DFT results

crystal; space group; method; result
Ba4Sr2Bi2O11; P1; r2SCAN; enthalpy of formation -2.31 eV/atom
NiV2N2; I4/mmm, No. 139; r2SCAN; enthalpy of formation -0.91 eV/atom
Tl2OsSbO6; Imm2; r2SCAN; magnetic moment per atom 0.00 μ_B/atom
CaU2O6; C2/c, No. 15; r2SCAN; "calculated density 8.71 g cm⁻³; atomization energy per atom 6.91 eV/atom"
KPt3O6; Cmmm; r2SCAN; "calculated density 9.84 g cm⁻³; atomization energy per atom 4.29 eV/atom; Fermi-level density of states 0.147 per eV per atom"
PdSnF6; I4/m, No. 87; r2SCAN; magnetic moment per atom 0.00 μ_B/atom
FePt2Al3; P-3m1; r2SCAN; "largest site-resolved magnetic moment 2.00 Bohr magnetons; net magnetization 0.00 T; unsigned degree of spin polarisation at E_F 0.0 %; ferromagnetic stabilization energy relative to the lowest competing magnetic order -41 meV per magnetic atom"
K2BaCd3; P63/mmc, No. 194; r2SCAN; magnetic moment per atom 0.00 μ_B/atom
C2H4B6O7; C2, No. 5; PBE; "calculated density 0.71 g cm⁻³; decomposition energy ΔE_d (compound minus competing phases) 125 meV/atom; atomization energy per atom 5.84 eV/atom"
ScOCl (scandium oxychloride); Pmmn, No. 59; HSE06+D3; "theoretical smallest direct band-gap energy E_g,dir 6.02 eV; calculated density 2.97 g cm⁻³; decomposition energy ΔE_d (compound minus competing phases) 21 meV/atom"
Cs2AgBiF6; Fm-3m; HSE06; theoretical smallest direct band-gap energy E_g,dir 5.17 eV
YCoGa4; Pmma, No. 51; r2SCAN; "calculated density 7.13 g cm⁻³; decomposition energy ΔE_d (compound minus competing phases) 34 meV/atom; atomization energy per atom 3.83 eV/atom; Fermi-level density of states 0.26 per eV per atom"
LaNbO4 (lanthanum niobate); I41/amd, No. 141; PBE; magnetic moment per atom 0.00 μ_B/atom
Li3V2O5; P1, No. 1; r²SCAN+U; enthalpy of formation -2.46 eV/atom
Cr2SeS2; P1, No. 1; r2SCAN; average volume per atom 18.2 A^3/atom
TiNb2MoN4; R-3m, No. 166; PBE; magnetic moment per atom 0.00 μ_B/atom